Calculated properties

* ScNi2 [No. 227], (001) biaxial strain, ε = -0.5%: DFT-PBE near-Fermi-level density of states (DOS, window half-width ≈ 0.2 eV) 0.772 states/eV per atom, elastic strain energy 0.432 meV per atom, average in-plane stress (σ_xx + σ_yy)/2 (tensile > 0) -0.993 GPa
* Cu3Zn2Al5 [No. 8], ε_[001] = -1.2%, uniaxial: PBEsol+D3(BJ) near-Fermi-level density of states (DOS, window half-width ≈ 0.2 eV) 0.249 states/eV per atom
* SiSn [No. 221]: DFT-PBEsol near-Fermi-level density of states (DOS, window half-width ≈ 0.2 eV) 0.549 states/eV per atom, Fermi velocity averaged over the Fermi surface 13.82 10⁵ m/s
* GeZrCSn [No. 156]: DFT (LDA) near-Fermi-level density of states (DOS, window half-width ≈ 0.2 eV) 0.533 states/eV per atom, Fermi velocity averaged over the Fermi surface 3.563 10⁵ m/s
* Mn2PtNi5 [P4/mmm]: rSCAN near-Fermi-level density of states (DOS, window half-width ≈ 0.2 eV) 0.507 states/eV per atom, spin polarization near the Fermi level -25.85 %, largest local spin magnetic moment μ_spin 3.710 Bohr magnetons
* Ga2NAs [No. 156], keeping the Ga2NP lattice: DFT (r2SCAN) near-Fermi-level density of states (DOS, window half-width ≈ 0.2 eV) 0.100 states/eV per atom
* Hf2TiCN2 [No. 156]: PW91 near-Fermi-level density of states (DOS, window half-width ≈ 0.2 eV) 0.308 states/eV per atom
* HfVSi4 [No. 38], external pressure of 5 GPa: DFT (r2SCAN) near-Fermi-level density of states (DOS, window half-width ≈ 0.2 eV) 0.528 states/eV per atom